Calculated properties

According to PET-OMAD-S (machine-learned potential), Ag1 Ca4 Cu1 N2 (Amm2, No. 38) has a lowest optical phonon at the zone centre (negative if imaginary) of 70.88 cm⁻¹.

At the rVV10 level, ThNAt (P4/nmm) shows a lowest optical phonon at the zone centre (negative if imaginary) of 44.45 cm⁻¹.

At the PET-OMat-S (machine-learned potential) level, C1 N3 Ti6 (P21/m, No. 11) shows a lowest optical phonon at the zone centre (negative if imaginary) of 144.6 cm⁻¹.

According to PET-OMat-S (machine-learned potential), Hf2TiNi (P4/mmm) has a lowest optical phonon at the zone centre (negative if imaginary) of 84.41 cm⁻¹.

According to SevenNet-l3i5 (machine-learned potential), S2 Se1 Y2 (Immm, No. 71) has a lowest optical phonon at the zone centre (negative if imaginary) of 56.15 cm⁻¹.

At the DFT-PBEsol level, Cu1 Hf1 Ir1 Sc1 (F-43m, No. 216) shows a lowest optical phonon at the zone centre (negative if imaginary) of 89.59 cm⁻¹.

At the SOGGA level, Pd3 Zr1 (I4/mmm, No. 139) shows a lowest optical phonon at the zone centre (negative if imaginary) of 145.6 cm⁻¹.

According to DFT-PBEsol, Br1 Li1 O2 Po1 (P21/m, No. 11) has a lowest optical phonon at the zone centre (negative if imaginary) of 71.79 cm⁻¹.

At the MACE-MPA-0 (machine-learned potential) level, In1 O4 Ru1 (P2/c, No. 13) (remark: not the ground state) shows a lowest optical phonon at the zone centre (negative if imaginary) of 101.0 cm⁻¹.

At the DFT-PBEsol level, Al1 In2 P1 Sb2 (I-4m2, No. 119) shows a lowest optical phonon at the zone centre (negative if imaginary) of 46.75 cm⁻¹.

At the DFT-PBEsol level, ordered Mg0.5Cd0.5S0.5Se0.5 (P4/mmm, No. 123) shows a lowest optical phonon at the zone centre (negative if imaginary) of 62.22 cm⁻¹.

At the DFT-PBEsol level, Co4 Cu1 Ni1 (P3m1, No. 156) shows a lowest optical phonon at the zone centre (negative if imaginary) of 73.43 cm⁻¹.

At the DFT-PBEsol level, ZrIn2Ga (I4/mmm) shows a lowest optical phonon at the zone centre (negative if imaginary) of 88.14 cm⁻¹.

At the PET-OMAD-S (machine-learned potential) level, C1 Ge4 Sn1 (I-4m2, No. 119) shows a lowest optical phonon at the zone centre (negative if imaginary) of 54.23 cm⁻¹.

At the MEAM (force field) level, V7Co6 (R-3m) shows a lowest optical phonon at the zone centre (negative if imaginary) of 97.85 cm⁻¹.

According to DFT-PBEsol, Ni2 Ta3 (I4/mmm, No. 139) has a lowest optical phonon at the zone centre (negative if imaginary) of 102.2 cm⁻¹.

According to DFT-PBEsol, Ag5 Mg1 Sr1 (I-4m2, No. 119) has a lowest optical phonon at the zone centre (negative if imaginary) of 66.68 cm⁻¹.

At the DFT-PBEsol level, As1 Ca1 P1 Pd2 (I4mm, No. 107) shows a lowest optical phonon at the zone centre (negative if imaginary) of 79.88 cm⁻¹.

At the PET-OMAD-S (machine-learned potential) level, C2 Ga1 Ge1 Mo4 (P-6m2, No. 187) shows a lowest optical phonon at the zone centre (negative if imaginary) of 79.05 cm⁻¹.

According to PET-OMat-S (machine-learned potential), Cu2 Mg1 Sc1 (P63/mmc, No. 194) has a lowest optical phonon at the zone centre (negative if imaginary) of 96.73 cm⁻¹.

According to MACE-MPA-0 (machine-learned potential), Al2 Cr2 V3 (R-3m, No. 166) has a lowest optical phonon at the zone centre (negative if imaginary) of 161.2 cm⁻¹.

According to MACE-MPA-0+D3(BJ) (machine-learned potential), Li1 Na1 O2 Zn1 (C2/m, No. 12) (remark: doubtful: it relaxed to a cell whose proportions differ from the given one's by over 8%) has a lowest optical phonon at the zone centre (negative if imaginary) of 82.13 cm⁻¹.

According to EAM (force field), Cu1 Ti5 (Cmmm, No. 65) has a lowest optical phonon at the zone centre (negative if imaginary) of 143.0 cm⁻¹.

At the DFT-PBEsol level, Cu3 Ge2 Sc3 Si1 (P-62m, No. 189) shows a lowest optical phonon at the zone centre (negative if imaginary) of 118.5 cm⁻¹.